Calculated properties

compound	symmetry	method	remark	Bi₂Se₃–As₂Se₃ mixing energy (Pnma endmembers as reference) [meV per atom]
Bi₃As₅Se₁₂	Pm, No. 6	DFT-r2SCAN	doubtful: the cell and its end members may not have kept one structure	27.89
BiAs₇Se₁₂	Pm, No. 6	DFT-PBEsol	doubtful: the cell and its end members may not have kept one structure	9.901